Simulation summary

We ran anisotropic Eliashberg theory in r2SCAN on La2Y (P63/mmc) (spin-orbit: if heavy) (remark: relaxed again to a volume 9% larger than its try's) and found that its superconducting temperature by anisotropic Eliashberg theory in r2SCAN, with any correction for spin-orbit coupling is 13.7 K.

When Ti3GeN2 (P63/mmc) is calculated with anisotropic Eliashberg theory in r2SCAN, the superconducting temperature by anisotropic Eliashberg theory in r2SCAN, with any correction for spin-orbit coupling is 3.6 K.

We ran anisotropic Eliashberg theory in r2SCAN on Li4RhH4 (I4/m) (spin-orbit: if heavy) and found that its superconducting temperature by anisotropic Eliashberg theory in r2SCAN, with any correction for spin-orbit coupling is 0.1 K.

We ran anisotropic Eliashberg theory in r2SCAN on LiMgB3 (R-3m) (spin-orbit: if heavy) and found that its superconducting temperature by anisotropic Eliashberg theory in r2SCAN, with any correction for spin-orbit coupling is 37.6 K.